| crystal | space group | case | method | remark | density of states within about 0.2 eV of the Fermi level [states/eV per atom] |
|---|---|---|---|---|---|
| PbSnBa2O6 | P4/mmm, #123 | - | r2SCAN+rVV10 | doubtful | 0.037 |
| VWSSe3 | - | two-dimensional structure, in the unit cell of WMoSSe3 | DFT-PBEsol | - | 0.665 |